Computed values

| formula | space group | case | theory | density of states within about 0.2 eV of the Fermi level [states/eV per atom] |
|---|---|---|---|---|
| V₂Al₅ | No. 127 | (100) surface, 4.5 Å thick | PBEsol | 1.406 |
| ordered NiS₀.₅Te₀.₅ | No. 160 | freestanding sheet, 1 layer thick | LDA | 0.631 |
| Al₂Cu | No. 164 | - | r2SCAN | 0.252 |
| ZrMoSe₄ | No. 8 | freestanding sheet, 1 layer thick | PBE+D3(BJ) | 0.562 |